First-principles data

Task: estimate the PET-OMAD-S (machine-learned potential) result for As on the N site (As_{N}) in delta-WN (sublattice concentration 1/18).
Answer: ΔE_sub 3.51 eV

Q: What does PBEsol0 give for Ru on the Nb site (Ru_{Nb}) (6-fold site) in Nb4Ba5O15 [#164] (sublattice concentration 1/4)?
A: The computed HOMO-LUMO energy gap ΔEHL is 3.055 eV, the net μ_spin per cell is 3 μ_B and the largest single-site spin moment (m_max) is 1.760 μ_B.

Task: estimate the r2SCAN+rVV10 result for S on the Se site (S_{Se}) in ordered MgSe0.5Te0.5 [#160] (sublattice concentration 1/16) (remark: doubtful: it includes the strain energy of another functional's geometry).
Answer: ΔE_sub -0.34 eV

Task: estimate the HISS result for NbZrCAs [#164].
Answer: mean density of states in a window of roughly ±0.4 eV centred on EF 0.182 states/eV per atom

Q: What does AM05 give for Ta2Zr4Si4C [#12]?
A: The computed band gap Eg is 0.00 eV.

Q: What does DFT (PBEsol) give for a (001) film of BiNiSe (approximately 9 Å thick, with Sb on the outermost Bi sites)?
A: The work function φ is 4.57 eV.

Q: What does optB88-vdW give for Cu3Ir [#194]?
A: The mean density of states in a window of roughly ±0.2 eV centred on EF is 0.890 states/eV per atom.

Q: What does DFT (LDA) give for a neutral missing K atom (v_{K}) (site 1 of 2) in NaK2SbCl6 [#146] (supercell size: 30 atoms)?
A: The net μ_spin per cell is 1 μ_B and the largest single-site spin moment (m_max) is 0.223 μ_B.